First-principles data

r²SCAN gives HfNbCSn (space group P-6m2) (on the lattice of VNbCSn) a mean density of states in a window of roughly ±0.2 eV centred on E_F of 0.518 states/eV per atom.

LDA gives AuCd5Pd2 (space group Cmmm) a mean density of states in a window of roughly ±0.2 eV centred on E_F of 0.300 states/eV per atom.

r²SCAN gives Sc4Nb3Se (space group Cmmm) a mean density of states in a window of roughly ±0.2 eV centred on E_F of 0.946 states/eV per atom.

optPBE-vdW gives MoCoN2 (space group P6_3/mmc) a mean density of states in a window of roughly ±0.2 eV centred on E_F of 0.682 states/eV per atom, a near-E_F spin polarization of -72.05 % and a maximum spin magnetic moment on a single atom of 2.344 μ_B.

MS-PBEl gives Ti2PtRe (space group P4/mmm) a mean density of states in a window of roughly ±0.2 eV centred on E_F of 0.575 states/eV per atom and a mean Fermi speed of 3.978 10⁵ m/s.

r²SCAN predicts that TiCo2In (space group Fm-3m) (remark: doubtful) has a mean density of states in a window of roughly ±0.2 eV centred on E_F of 0.502 states/eV per atom, a mean Fermi speed of 3.525 10⁵ m/s, a near-E_F spin polarization of 14.76 % and a maximum spin magnetic moment on a single atom of 1.012 μ_B.

r²SCAN+D3(BJ)-ATM+SOC predicts that HfW2VC4 (space group I4/mmm) has a mean density of states in a window of roughly ±0.2 eV centred on E_F of 0.482 states/eV per atom.

GGA-PBEsol predicts that LaYCo (space group Immm) (at 4 GPa) (remark: doubtful: the average over energy may be far from the value at the Fermi level itself, and can even change the other way) has a mean density of states in a window of roughly ±0.2 eV centred on E_F of 0.908 states/eV per atom.